[WC] D1a MoNi4, (110) surface, thickness t = 4.1 Å (remark: doubtful: it includes the strain energy of another functional's geometry): surface energy σ = 2.86 J m-2
[HSE06@PBE] In2SeS (Pmn21), (100) surface, 8.2 Å film: calculated minimum direct band gap = 2.044 eV
[PBE+D3(BJ)] ordered W0.5Mo0.5S2 (No. 187), Mo-site vanadium, dopant: V, 11.1%: lattice constant a = 3.154 Å, c-axis lattice parameter = 12.00 Å, mean dopant–neighbour distance over the 6 closest atoms = 2.344 Å, volume change per atom = -0.659 %
[rev-vdW-DF2] GeBi2Te4 (No. 160), 2D sheet, 1 layer thick (remark: doubtful): CBM depth below vacuum = 5.03 eV
[PBE+D4] Sr2CaF6 (No. 164), (11-20) surface, thickness t = 7.9 Å: ionization energy = 6.55 eV
[DFT (LDA)] Sr2CuO4 (No. 139), (001) surface, thickness t = 18.1 Å: work function = 4.11 eV
[DFT (LDA)] In5AlAs6 (P3m1), neutral As vacancy (site 3 of 6), 36-atom cell, from the pure elements (remark: doubtful): formation energy = 3.42 eV
[DFT-PBEsol] Na2HF (No. 123), (110) surface, thickness t = 4.7 Å: ionization energy = 4.61 eV
[PBE+D3(BJ)] O1-NiO2 (No. 164), 2D sheet, 1 layer thick (remark: doubtful): harmonic average of the effective mass of holes over crystal directions = 4.113 m_0
[PET-OMat-S (machine-learned potential)] ordered Sn0.125Si0.375Ge0.5 (No. 215): polycrystalline transverse sound velocity = 3.181 km/s, elastic-constant Debye temperature TD = 364.6 K
[PET-MAD-S 1.6 (machine-learned potential)] Li8PNH2 (I-4): Hill-averaged shear modulus GH = 17.67 GPa, modulus of elasticity (Hill average) = 45.16 GPa, max. Γ phonon freq. (computed cell) = 910.4 cm⁻¹, energy relative to the composition-weighted average of Li4NH and Li4PH in their I41/a forms = 37.28 meV per atom, ν (Hill average) = 0.278
[DFT (LDA)] corundum-type Ti2O3 (R-3c) (remark: doubtful: it includes the strain energy of another functional's geometry): ΔEf = -3.32 eV atom⁻¹; vs experimental value: formation enthalpy -3.1526 eV/atom (β, 298 K)
[DFT-PBE] layered α-LiAlO2, neutral point defect V_Al, supercell size: 64 atoms: calculated largest eigenvalue gap in the neighborhood of the Fermi level = 6.120 eV, calculated HOMO-LUMO energy gap ΔEHL = 0.000 eV
[optB88-vdW] Ni3Sn (P63/mmc), (0001) surface, 6.4 Å film (remark: doubtful): N(E) within ~0.2 eV of EF = 1.121 states/eV per atom
[DFT-r2SCAN] TiNbN2 (I41/amd): lattice constant a = 4.335 Å, c-axis lattice parameter = 8.651 Å, ρ_calc = 6.897 g/cm^3, mean nearest-neighbor separation = 2.129 Å, separation of the closest pair of atoms = 2.117 Å
[PBE+D3(BJ)] BaSrSi4 (I-4m2), (100) surface, 9.0 Å film: work function = 2.94 eV
[DFT-PBEsol] stage-1 LiC6, (10-10) surface, thickness t = 3.7 Å: surface energy σ = 3.85 J m-2
[DFT-PBEsol] L12 TiZn3 (No. 221): ΔEf = -0.21 eV atom⁻¹
[HSE06@PBE] ordered Na0.5Li0.5AlO2 (No. 20): calculated energy gap = 5.82 eV
[DFT-PBE] θ-Al2Cu, point defect Ga_Al, 1/16 substitution: N(E) within ~0.4 eV of EF = 0.349 states/eV per atom
[DFT (LDA)] SbVC2 (No. 160), 2D sheet, 2 ML (remark: doubtful): ionization energy = 5.98 eV
[DFT-r2SCAN] o-HfO2 (No. 29), (100) surface, thickness t = 7.8 Å: CBM depth below vacuum = 3.00 eV; vs experimental value: HfO2 (phase not stated): electron affinity 2.5 eV
[DFT-PBEsol] wurtzite CuCl, (11-20) surface, thickness t = 7.5 Å: surface energy σ = 0.06 J m-2
[DFT (LDA)] hexagonal ReB2, point defect P_B, dopant: P, 6.25%: N(E) within ~0.4 eV of EF = 0.166 states/eV per atom
[rev-vdW-DF2] H2NiO2 (P-3m1), sheet, 2 layers: ionization energy = 2.59 eV
[DFT-HSE06] B1 BaO, point defect Cl_O, 1/16 substitution (remark: doubtful): net spin magnetisation per cell = 0.249 μB, maximum local spin moment = 0.004 μB
[PBE0@PBE] BNbO4 (I41/amd), (110) surface, 8.9 Å film: calculated minimum direct band gap = 5.370 eV
[PBE+D3] B1 MgO, (110) surface, thickness t = 17.9 Å: calculated minimum direct band gap = 2.204 eV; vs experimental value: bulk MgO (Fm-3m): band gap 7.8 eV (direct)
[DFT-PBE] Hf2CH (R-3m) (remark: doubtful: it includes the strain energy of another functional's geometry): ΔEf = -0.70 eV atom⁻¹
[HSEsol] HfSSe (No. 11), 2D sheet, 2 ML: ionization energy = 6.33 eV
[DFT-PBE] SiGe3 (P3m1): lattice constant a = 4.006 Å, c-axis lattice parameter = 6.605 Å, ρ_calc = 4.449 g/cm^3, mean nearest-neighbor separation = 2.450 Å, shortest distance between non-H atoms = 2.443 Å
[B3LYP] ScSbSeTe2 (No. 8), point defect Ge_Sc (9-fold site), 1/6 substitution (remark: doubtful): net spin magnetisation per cell = 1 μB